DFT results

r2SCAN+rVV10 gives the (012) scandium(III) sulfide surface (space group Fddd) a surface energy σ of 0.83 J/m2.
r2SCAN+U gives the (310) surface of MgVSiO4 (space group Imma) (remark: may be polar) a surface energy σ of 1.72 J/m2.
r2SCAN predicts that the (111) Mn22GaB6 surface (space group Fm-3m) has a surface energy σ of 1.99 J/m2.
r2SCAN predicts that the (101) Na4SnTe4 surface (space group P-421c) has a surface energy σ of 0.22 J/m2.
r2SCAN predicts that the (100) surface of CdGa6GeAs8 (space group F-43m) has a surface energy σ of 0.80 J/m2.
r2SCAN predicts that the (01-14) surface of NbV3Cr4Al4 (space group P-3m1) has a surface energy σ of 2.05 J/m2.
r2SCAN gives the (010) boron sulfide surface (space group Cc) a surface energy σ of 0.07 J/m2.
r2SCAN predicts that the (001) MgB8H6 surface (space group C2/m) has a surface energy σ of 0.24 J/m2.
r2SCAN predicts that the (10-17) surface of anti-CdCl2-type Cs2O (space group R-3m) has a surface energy σ of 0.11 J/m2.
r2SCAN gives the (10-12) surface of BiGaO3 (space group P31) (remark: may be polar) a surface energy σ of 1.08 J/m2.
r2SCAN gives the (010) Mo4CH2 surface (space group Pbam) a surface energy σ of 2.28 J/m2.
r2SCAN gives the (010) Li4AsN3 surface (space group Ibca) a surface energy σ of 1.13 J/m2.
PBEsol gives the (001) CrTiNb8O7 surface (space group P4/mmm) (without spin polarization) a surface energy σ of 1.29 J/m2.
r2SCAN+rVV10 gives the (0001) surface of Mg2Al2Se5 (space group P-3m1) a surface energy σ of 0.12 J/m2.
r2SCAN predicts that the (0001) Sc3N surface (space group P-3m1) has a surface energy σ of 1.28 J/m2.
r2SCAN gives the (112) TcNi2B2 surface (space group Pmmm) (without spin polarization) a surface energy σ of 2.58 J/m2.
r2SCAN predicts that the (101) Zr2TiO6 surface (space group P-1) has a surface energy σ of 0.82 J/m2.
r2SCAN predicts that the (130) Cr6PdGa4 surface (space group Cmc21) has a surface energy σ of 1.48 J/m2.
r2SCAN gives the (11-22) strontium peroxide surface (space group P-6m2) a surface energy σ of 0.14 J/m2.
r2SCAN gives the (116) surface of RhB (space group I41md) (another cut) a surface energy σ of 1.95 J/m2.
r2SCAN gives the (10-10) beryllium sulfide surface (space group P63mc) a surface energy σ of 0.83 J/m2.
r2SCAN+rVV10 gives the (11-20) GaSn2Sb surface (space group P3m1) a surface energy σ of 0.61 J/m2.
r2SCAN gives the (0001) LiCuMnSe2 surface (space group P3m1) (remark: may be polar) a surface energy σ of 0.37 J/m2.
r2SCAN gives the (11-21) surface of MnAl5 (space group P-62m) a surface energy σ of 1.14 J/m2.
PBEsol predicts that the (10-11) Nb2Mn3Be surface (space group R-3m) (without spin polarization) has a surface energy σ of 3.18 J/m2.
r2SCAN gives the (010) Mn5Fe3C4 surface (space group Amm2) a surface energy σ of 2.32 J/m2.
r2SCAN+rVV10 predicts that the (11-20) MoP2S2 surface (space group P3m1) has a surface energy σ of 1.59 J/m2.
PBEsol gives the (100) surface of Ta2OsSi (space group P42/n) a surface energy σ of 2.59 J/m2.
r2SCAN gives the (130) TaMn2Fe6 surface (space group Imm2) a surface energy σ of 2.41 J/m2.
r2SCAN+rVV10 gives the (20-1) surface of RbCdInBi2 (space group P2/m) a surface energy σ of 0.39 J/m2.
r2SCAN predicts that the (20-21) Ti3Co3GaGe2 surface (space group P-62m) has a surface energy σ of 1.97 J/m2.
PBEsol gives the (111) surface of La2CuIn (space group Fm-3m) a surface energy σ of 0.83 J/m2.